[LAK on r2SCAN geometries] amorphous InGaZnO4 of low density (5.24 g/cm³), O atom (neighbours Ga at 1.86 Å (which has 3 O), Zn at 1.87 Å (4 O), In at 2.06 Å (6 O); 2.84 Å from the defect) at an O vacancy (charge 0; the missing O was bonded to 1 In, 1 Ga and 1 Zn; nearest metals Ga at 1.4 Å, Zn at 1.8 Å, In at 2.2 Å, Zn at 3.0 Å and In at 3.5 Å) (remark: such values missed their lab check; a learned potential made the glass): quadrupole coupling C_Q of ¹⁷O = 4.90 MHz, field-gradient asymmetry η = 0.53